Simulation summary

We ran a collision-limit estimate on ωB97M(2)//PBE0-D3(BJ) on the gas-phase reaction Mg(acac)2(NHMe2) → Mg(acac)2 + HNMe2 (acac: acetylacetonato) (remark: not checked against measurements) and found that its upper-limit estimate of log10(k∞ / s⁻¹) at T = 200 °C is 10.2, its upper-limit estimate of log10(k∞ / s⁻¹) at T = 300 °C is 11.6 and its upper-limit estimate of log10(k∞ / s⁻¹) at T = 400 °C is 12.5. We ran a collision-limit estimate on ωB97M(2)//PBE0-D3(BJ) on the gas-phase reaction NbF4(OH) → NbF4 + OH (remark: not checked against measurements) and found that its upper-limit estimate of log10(k∞ / s⁻¹) at T = 200 °C is -28.6, its upper-limit estimate of log10(k∞ / s⁻¹) at T = 300 °C is -20.5 and its upper-limit estimate of log10(k∞ / s⁻¹) at T = 400 °C is -14.8. When the gas-phase reaction Si(NHtBu)(OMe)3 → Si(OMe)3 + NHtBu is calculated with a collision-limit estimate on ωB97M-V//PBE0-D3(BJ) (remark: not checked against measurements), the upper-limit estimate of log10(k∞ / s⁻¹) at T = 200 °C is -31.1, the upper-limit estimate of log10(k∞ / s⁻¹) at T = 300 °C is -22.1 and the upper-limit estimate of log10(k∞ / s⁻¹) at T = 400 °C is -15.7. When the gas-phase reaction ScI2 → ScI + I is calculated with a collision-limit estimate on ωB97M(2)//PBE0-D3(BJ) (remark: not checked against measurements; a ground state's spin is unsure), the upper-limit estimate of log10(k∞ / s⁻¹) at T = 200 °C is -25.4, the upper-limit estimate of log10(k∞ / s⁻¹) at T = 300 °C is -18.4 and the upper-limit estimate of log10(k∞ / s⁻¹) at T = 400 °C is -13.4. When the gas-phase reaction [Ga(OtBu)]2 → 2 Ga(OtBu) is calculated with a collision-limit estimate on PBE0-D3(BJ) (remark: not checked against measurements), the upper-limit estimate of log10(k∞ / s⁻¹) at T = 200 °C is 7.8, the upper-limit estimate of log10(k∞ / s⁻¹) at T = 300 °C is 9.9 and the upper-limit estimate of log10(k∞ / s⁻¹) at T = 400 °C is 11.3. When the gas-phase reaction Si(OMe)3(SH) → Si(OMe)3 + SH is calculated with a collision-limit estimate on ωB97M-V//PBE0-D3(BJ) (remark: not checked against measurements), the upper-limit estimate of log10(k∞ / s⁻¹) at T = 200 °C is -27.9, the upper-limit estimate of log10(k∞ / s⁻¹) at T = 300 °C is -19.9 and the upper-limit estimate of log10(k∞ / s⁻¹) at T = 400 °C is -14.3. We ran a collision-limit estimate on CCSD(T)//PBE0-D3(BJ) on the gas-phase reaction [Cu(OiPr)]2 → 2 Cu(OiPr) (remark: not checked against measurements) and found that its upper-limit estimate of log10(k∞ / s⁻¹) at T = 200 °C is -8.6, its upper-limit estimate of log10(k∞ / s⁻¹) at T = 300 °C is -3.7 and its upper-limit estimate of log10(k∞ / s⁻¹) at T = 400 °C is -0.3. When the gas-phase reaction In(OH) → In + OH is calculated with a collision-limit estimate on PBE0-D3(BJ) (remark: not checked against measurements; spin-orbit coupling is treated only roughly), the upper-limit estimate of log10(k∞ / s⁻¹) at T = 200 °C is -26.5, the upper-limit estimate of log10(k∞ / s⁻¹) at T = 300 °C is -19.3 and the upper-limit estimate of log10(k∞ / s⁻¹) at T = 400 °C is -14.1. When the gas-phase reaction [LaMe3]2 → 2 LaMe3 is calculated with a collision-limit estimate on PBE0-D3(BJ) (remark: not checked against measurements), the upper-limit estimate of log10(k∞ / s⁻¹) at T = 200 °C is -5.2, the upper-limit estimate of log10(k∞ / s⁻¹) at T = 300 °C is -1.0 and the upper-limit estimate of log10(k∞ / s⁻¹) at T = 400 °C is 1.9. We ran a collision-limit estimate on CCSD(T)//PBE0-D3(BJ) on the gas-phase reaction [ZnMe(OMe)]2 → 2 ZnMe(OMe) (remark: not checked against measurements) and found that its upper-limit estimate of log10(k∞ / s⁻¹) at T = 200 °C is -0.9, its upper-limit estimate of log10(k∞ / s⁻¹) at T = 300 °C is 2.4 and its upper-limit estimate of log10(k∞ / s⁻¹) at T = 400 °C is 4.7. We ran a collision-limit estimate on CCSD(T)//PBE0-D3(BJ) on the gas-phase reaction CH3I → CH3 + I (remark: not checked against measurements) and found that its upper-limit estimate of log10(k∞ / s⁻¹) at T = 200 °C is -9.1, its upper-limit estimate of log10(k∞ / s⁻¹) at T = 300 °C is -4.6 and its upper-limit estimate of log10(k∞ / s⁻¹) at T = 400 °C is -1.5. When the gas-phase reaction Hf(NHiPr)(NMe2)3 → Hf(NMe2)3 + NHiPr is calculated with a collision-limit estimate on r²SCAN-D4//PBE0-D3(BJ) (remark: not checked against measurements), the upper-limit estimate of log10(k∞ / s⁻¹) at T = 200 °C is -23.5, the upper-limit estimate of log10(k∞ / s⁻¹) at T = 300 °C is -15.8 and the upper-limit estimate of log10(k∞ / s⁻¹) at T = 400 °C is -10.4. We ran a collision-limit estimate on PBE0-D3(BJ) on the gas-phase reaction TaI3 → TaI2 + I (remark: not checked against measurements; a ground state's spin is unsure) and found that its upper-limit estimate of log10(k∞ / s⁻¹) at T = 200 °C is -19.7, its upper-limit estimate of log10(k∞ / s⁻¹) at T = 300 °C is -13.6 and its upper-limit estimate of log10(k∞ / s⁻¹) at T = 400 °C is -9.3. We ran a collision-limit estimate on PBE0-D3(BJ) on the gas-phase reaction Zn(iPr)Cl → ZnCl + iPr (remark: not checked against measurements) and found that its upper-limit estimate of log10(k∞ / s⁻¹) at T = 200 °C is -9.0, its upper-limit estimate of log10(k∞ / s⁻¹) at T = 300 °C is -4.2 and its upper-limit estimate of log10(k∞ / s⁻¹) at T = 400 °C is -0.8. When the gas-phase reaction SbBr → Sb + Br is calculated with a collision-limit estimate on CCSD(T)//PBE0-D3(BJ) (remark: not checked against measurements), the upper-limit estimate of log10(k∞ / s⁻¹) at T = 200 °C is -12.1, the upper-limit estimate of log10(k∞ / s⁻¹) at T = 300 °C is -7.5 and the upper-limit estimate of log10(k∞ / s⁻¹) at T = 400 °C is -4.3. We ran a collision-limit estimate on ωB97M(2)//PBE0-D3(BJ) on the gas-phase reaction GeMe3(OMe) → GeMe2(OMe) + Me (remark: not checked against measurements) and found that its upper-limit estimate of log10(k∞ / s⁻¹) at T = 200 °C is -18.8, its upper-limit estimate of log10(k∞ / s⁻¹) at T = 300 °C is -12.3 and its upper-limit estimate of log10(k∞ / s⁻¹) at T = 400 °C is -7.7. We ran a collision-limit estimate on CCSD(T)//PBE0-D3(BJ) on the gas-phase reaction RhCl(CO)2 → RhCl(CO) + CO (remark: not checked against measurements; spin-orbit coupling is treated only roughly) and found that its upper-limit estimate of log10(k∞ / s⁻¹) at T = 200 °C is -4.2, its upper-limit estimate of log10(k∞ / s⁻¹) at T = 300 °C is -0.5 and its upper-limit estimate of log10(k∞ / s⁻¹) at T = 400 °C is 2.1. When the gas-phase reaction SeH(CF3) → SeH + CF3 is calculated with a collision-limit estimate on ωB97M(2)//PBE0-D3(BJ) (remark: not checked against measurements), the upper-limit estimate of log10(k∞ / s⁻¹) at T = 200 °C is -12.5, the upper-limit estimate of log10(k∞ / s⁻¹) at T = 300 °C is -7.3 and the upper-limit estimate of log10(k∞ / s⁻¹) at T = 400 °C is -3.7. When the gas-phase reaction ScCl2 → ScCl + Cl is calculated with a collision-limit estimate on ωB97M(2)//PBE0-D3(BJ) (remark: not checked against measurements; a ground state's spin is unsure), the upper-limit estimate of log10(k∞ / s⁻¹) at T = 200 °C is -39.2, the upper-limit estimate of log10(k∞ / s⁻¹) at T = 300 °C is -29.7 and the upper-limit estimate of log10(k∞ / s⁻¹) at T = 400 °C is -23.0. We ran a collision-limit estimate on ωB97M(2)//PBE0-D3(BJ) on the gas-phase reaction TaF5(NH3) → TaF5 + NH3 (remark: not checked against measurements) and found that its upper-limit estimate of log10(k∞ / s⁻¹) at T = 200 °C is 2.9, its upper-limit estimate of log10(k∞ / s⁻¹) at T = 300 °C is 5.4 and its upper-limit estimate of log10(k∞ / s⁻¹) at T = 400 °C is 7.1. We ran a collision-limit estimate on PBE0-D3(BJ) on the gas-phase reaction AlCl2(NHtBu) → AlCl2 + NHtBu (remark: not checked against measurements) and found that its upper-limit estimate of log10(k∞ / s⁻¹) at T = 200 °C is -24.0, its upper-limit estimate of log10(k∞ / s⁻¹) at T = 300 °C is -16.3 and its upper-limit estimate of log10(k∞ / s⁻¹) at T = 400 °C is -10.9. When the gas-phase reaction Co(CO)2(NO)(OH2) → Co(CO)2(NO) + H2O is calculated with a collision-limit estimate on PBE0-D3(BJ) (remark: not checked against measurements), the upper-limit estimate of log10(k∞ / s⁻¹) at T = 200 °C is 11.3, the upper-limit estimate of log10(k∞ / s⁻¹) at T = 300 °C is 12.3 and the upper-limit estimate of log10(k∞ / s⁻¹) at T = 400 °C is 13.0. We ran a collision-limit estimate on ωB97M-V//PBE0-D3(BJ) on the gas-phase reaction TiCl3 → TiCl2 + Cl (remark: not checked against measurements) and found that its upper-limit estimate of log10(k∞ / s⁻¹) at T = 200 °C is -30.2, its upper-limit estimate of log10(k∞ / s⁻¹) at T = 300 °C is -22.0 and its upper-limit estimate of log10(k∞ / s⁻¹) at T = 400 °C is -16.2. When the gas-phase reaction SiHF3 → SiF3 + H is calculated with a collision-limit estimate on ωB97M(2)//PBE0-D3(BJ) (remark: not checked against measurements), the upper-limit estimate of log10(k∞ / s⁻¹) at T = 200 °C is -29.4, the upper-limit estimate of log10(k∞ / s⁻¹) at T = 300 °C is -21.3 and the upper-limit estimate of log10(k∞ / s⁻¹) at T = 400 °C is -15.6. When the gas-phase reaction Si(NMe2)3(OAc) → Si(NMe2)3 + OAc is calculated with a collision-limit estimate on ωB97M(2)//PBE0-D3(BJ) (remark: not checked against measurements), the upper-limit estimate of log10(k∞ / s⁻¹) at T = 200 °C is -37.2, the upper-limit estimate of log10(k∞ / s⁻¹) at T = 300 °C is -27.1 and the upper-limit estimate of log10(k∞ / s⁻¹) at T = 400 °C is -20.0. When the gas-phase reaction Ti(OH) → Ti + OH is calculated with a collision-limit estimate on CCSD(T)//PBE0-D3(BJ) (remark: not checked against measurements; a ground state's spin is unsure), the upper-limit estimate of log10(k∞ / s⁻¹) at T = 200 °C is -30.6, the upper-limit estimate of log10(k∞ / s⁻¹) at T = 300 °C is -22.5 and the upper-limit estimate of log10(k∞ / s⁻¹) at T = 400 °C is -16.9. We ran a collision-limit estimate on r²SCAN-D4//PBE0-D3(BJ) on the gas-phase reaction SiF3Cl → SiF2Cl + F (remark: not checked against measurements) and found that its upper-limit estimate of log10(k∞ / s⁻¹) at T = 200 °C is -53.9, its upper-limit estimate of log10(k∞ / s⁻¹) at T = 300 °C is -41.3 and its upper-limit estimate of log10(k∞ / s⁻¹) at T = 400 °C is -32.5. We ran a collision-limit estimate on ωB97M-V//PBE0-D3(BJ) on the gas-phase reaction B(NH2)2(NMe2) → B(NH2)(NMe2) + NH2 (remark: not checked against measurements) and found that its upper-limit estimate of log10(k∞ / s⁻¹) at T = 200 °C is -38.9, its upper-limit estimate of log10(k∞ / s⁻¹) at T = 300 °C is -28.8 and its upper-limit estimate of log10(k∞ / s⁻¹) at T = 400 °C is -21.8. When the gas-phase reaction Mg(NCO)2 → Mg(NCO) + NCO is calculated with a collision-limit estimate on PBE0-D3(BJ) (remark: not checked against measurements), the upper-limit estimate of log10(k∞ / s⁻¹) at T = 200 °C is -30.5, the upper-limit estimate of log10(k∞ / s⁻¹) at T = 300 °C is -21.9 and the upper-limit estimate of log10(k∞ / s⁻¹) at T = 400 °C is -15.9. We ran a collision-limit estimate on PBE0-D3(BJ) on the gas-phase reaction TiEt4 → TiEt3 + Et (remark: not checked against measurements) and found that its upper-limit estimate of log10(k∞ / s⁻¹) at T = 200 °C is -7.0, its upper-limit estimate of log10(k∞ / s⁻¹) at T = 300 °C is -2.4 and its upper-limit estimate of log10(k∞ / s⁻¹) at T = 400 °C is 0.8. When the gas-phase reaction Ni(mmp)2 → Ni(mmp) + mmp (mmp: 1-methoxy-2-methyl-2-propoxo) is calculated with a collision-limit estimate on ωB97M(2)//PBE0-D3(BJ) (remark: not checked against measurements), the upper-limit estimate of log10(k∞ / s⁻¹) at T = 200 °C is -23.3, the upper-limit estimate of log10(k∞ / s⁻¹) at T = 300 °C is -15.5 and the upper-limit estimate of log10(k∞ / s⁻¹) at T = 400 °C is -10.1. We ran a collision-limit estimate on PBE0-D3(BJ) on the gas-phase reaction GeCl3(acac) → GeCl2(acac) + Cl (acac: acetylacetonato) (remark: not checked against measurements) and found that its upper-limit estimate of log10(k∞ / s⁻¹) at T = 200 °C is -19.1, its upper-limit estimate of log10(k∞ / s⁻¹) at T = 300 °C is -12.9 and its upper-limit estimate of log10(k∞ / s⁻¹) at T = 400 °C is -8.4.